Computed values

Compound  Space group  Case  Theory  Remark  Result  experiment
Pd₃Bi₂Se₂  C2/m  +2% biaxial strain in the (100) plane  LDA  -  electronic DOS in a window of about ±0.4 eV centered on the Fermi energy 0.351 states/eV per atom; E_strain 3.953 meV per atom; direction-averaged in-plane stress σ_ip (positive for tension) 1.571 GPa  -
Zr₃N₂  R-3c  -1% biaxial strain in the (10-10) plane  PBEsol  -  atomic volume 13.9 Å3/atom  -
FeAs (iron arsenide)  Fm-3m  -  PBEsol  not the ground state; doubtful  total magnetic moment per atom 1.04 μB/atom  -
famatinite Ga₀.₇₅Al₀.₂₅As  -  +2% uniaxial strain along [100]  GFN1-xTB (tight binding)  -  E_strain 1.601 meV per atom; σ_uniaxial (tensile > 0) 1.101 GPa  -
Li₂HfWO₆  R3  on the lattice of Li2TiWO6  mBJ  doubtful  average electron effective mass 2.10 m_e  -
TiTa2C3  Cmcm  -  PET-OMat-S (machine-learned potential)  -  atomic volume 10.9 Å3/atom  -
YNbO₄ (yttrium niobate)  P-4m2  at 12 GPa  PBEsol  -  computed electronic band gap 1.59 eV  YNbO4 (C2/c) at ambient pressure: optical gap 4.1 eV (absorbance spectrum)
CrOBr (chromium oxybromide)  -  free-standing 2D crystal, +1.5% biaxial strain in its plane  PBE+U  -  ionization potential (IP) 6.31 eV  -
In₂GaP₃  C222₁  -  PBE  -  atomic volume 24.4 Å3/atom  -
IrAgCdSn  P2₁  +1.6% biaxial strain in the (100) plane, other dimensions held  revPBE  -  electronic DOS in a window of about ±0.2 eV centered on the Fermi energy 0.249 states/eV per atom  -
ordered ReS₁.₅Se₀.₅  P3m1  -  LDA  -  electronic DOS in a window of about ±0.2 eV centered on the Fermi energy 0.814 states/eV per atom; largest local spin magnetic moment μ_spin 0.000 μB  -
TiTaO4  Cmmm  -3% uniaxial strain along [010]  CHGNet 0.3.0 (machine-learned potential)  -  E_strain 5.914 meV per atom; σ_uniaxial (tensile > 0) -5.139 GPa  -
ordered Ga₀.₇₅In₀.₂₅As  P3m1  -  PBEsol  -  atomic volume 24.0 Å3/atom  -
Sn₂Si₃C₂Ge₃  R3m  +1.2% biaxial strain in the (0001) plane  PBEsol  -  electronic DOS in a window of about ±0.2 eV centered on the Fermi energy 0.146 states/eV per atom; E_strain 2.752 meV per atom; direction-averaged in-plane stress σ_ip (positive for tension) 1.979 GPa  -
CsKH₆HfO₆  R3  -  r2SCAN  -  theoretical density 4.285 g/cm3; average nearest-neighbor distance 1.301 Å; length of lattice vector a 6.952 Å  -
CeOS  F-43m  -  SevenNet-0 (machine-learned potential)  without LO-TO splitting  maximum zone-center phonon frequency (no LO-TO splitting) 294 cm⁻¹  -
RuCo₂Ni₂Si₁₀  R-3m  +2% biaxial strain in the (0001) plane, other dimensions held  SevenNet-l3i5 (machine-learned potential)  -  E_strain 10.63 meV per atom; direction-averaged in-plane stress σ_ip (positive for tension) 5.953 GPa  -
Si₄CGe₃  Amm2  +1.6% uniaxial strain along [010]  PBEsol  -  longest Si–neighbour distance in the first coordination sphere 2.312 Å; mean transverse normal strain -0.441 %  -
BiSb3Se6  -  sheet, +0.75% biaxial strain in its plane  HSE06@PBE  -  ionization potential (IP) 5.76 eV  -
c-boron nitride  -  -  SCAN  -  computed electronic band gap 4.96 eV  band gap 6.0 eV (cubic, uncertainty 0.5 eV, X-ray emission spectra)
AlB₂N₂P  P3m1  -  PBEsol  -  incompressibility 213 GPa  -
ZnSiN2  P3m1  -  optB88-vdW  -  Debye temperature Θ_D from the average sound velocity 662.8 K  -
CdHgSn₂S₄  P3m1  -  PW91  doubtful: it relaxed to a cell whose proportions differ from the given one's by over 8%  formation energy -0.26 eV/atom  -
Zr₂VWSe₈  -  free-standing 2D crystal  r2SCAN  not the ground state  electronic DOS in a window of about ±0.2 eV centered on the Fermi energy 0.461 states/eV per atom; spin polarization P close to the Fermi level 40.92 %  -